Simulation summary

Q: What does LDA on r²SCAN+rVV10 geometries give for a metal-ferroelectric-metal stack of (001)-oriented P4mm PbTiO3 and Pt(001) electrodes at zero bias (17 cation planes thick, ending in TiO2, fcc Pt strained to fit the film, abrupt single-domain model, with Sn in place of all the outermost cations at its top interface, polarized toward the top interface) (remark: not checked against measurements; carriers spilled into the film in r2SCAN+rVV10, so barriers and fields reflect a pinned band edge, not the interface)?
A: The shift of the top interface's electron barrier from the stoichiometric interface's is 1.97 eV.

Q: What does r²SCAN-D4//ωB97X-D3(BJ) give for the gas-phase ion-pair formation e⁻ + InMe2(SH) → InMe(SH)⁺ + CH3⁻ + e⁻ (remark: not checked against measurements)?
A: The thermochemical threshold energy at 0 K is 9.14 eV.

Q: What does transition-state theory on optB88-vdW//r²SCAN+rVV10 give for the reaction MoCl5 → MoCl4* + Cl* at a full inhibitor layer of 3-hexyne (bound by hexyne → C6H9* + ½ H2; 2.7 per nm²), less one molecule per cell, on pristine Cu(111) (1.48 nm² cell, gas at 10 Pa) (remark: not checked against measurements; an unconfirmed saddle; the inhibitors move aside, over an unknown barrier; with estimated vibrations)?
A: The Arrhenius activation energy of the reaction from the adsorbed state (400 °C) is 0.23 eV, the log10 of the rate constant of the reaction from the adsorbed state in s⁻¹ (400 °C) is 11.5, the log10 of the reverse rate constant in s⁻¹ (400 °C) is 12.5 and the log10 of the forward rate per site in s⁻¹, ignoring the reverse reaction (400 °C) is 4.1.

Task: estimate the transition-state theory on PBE0-D3(BJ) result for the gas-phase reaction SiF3(NiPr2) → SiHF3 + iPrN=CMe2 (remark: not checked against measurements).
Answer: log10 of the high-pressure rate constant in s⁻¹ (200 °C) -16.8, log10 of the high-pressure rate constant in s⁻¹ (300 °C) -11.6 and log10 of the high-pressure rate constant in s⁻¹ (400 °C) -7.9

Task: estimate the RPBE//rev-vdW-DF2 result for adsorbed NH3 on the Al/Ir-terminated (110) surface of IrAl (1.02 nm² cell) (remark: not checked against measurements).
Answer: mean adsorption energy per adsorbate (negative if bound) (1.0 per nm²) -0.53 eV, mean adsorption energy per adsorbate (negative if bound) (2.0 per nm²) -0.43 eV, mean adsorption energy per adsorbate (negative if bound) (2.9 per nm²) -0.34 eV, mean adsorption energy per adsorbate (negative if bound) (3.9 per nm²) -0.28 eV, mean adsorption energy per adsorbate (negative if bound) (4.9 per nm²) -0.17 eV and mean adsorption energy per adsorbate (negative if bound) (5.9 per nm²) -0.07 eV

Q: What does r²SCAN+rVV10 with HSE06 band edges give for a Ti atom occupying a Sb lattice site in α-antimony(III) telluride (remark: a further charge may be stable; this method missed its lab check)?
A: The highest stable charge is 1 e and the lowest stable charge is 0.00 e.

Task: estimate the rev-vdW-DF2//r²SCAN+rVV10 result for the reaction Ga(CH3)3(g) + H* → Ga(CH3)2* + CH4(g) (exchange with a surface group; the molecule's C atom bonds to the surface group's H atom, and the rest of the molecule stays on the surface) at a surface N atom on hydrogen-terminated AlN(000-1) surface (H on three top atoms in four, 1.00 nm² cell) (remark: not checked against measurements; includes a rearrangement after desorption).
Answer: desorption energy of the gaseous product -0.08 eV

Q: What does CCSD(T)//ωB97X-D3(BJ) give for the gas-phase dissociative ionization e⁻ + GaH2Et → GaH2 + C2H5⁺ + 2 e⁻ (remark: not checked against measurements)?
A: The thermochemical threshold energy at 0 K is 11.14 eV.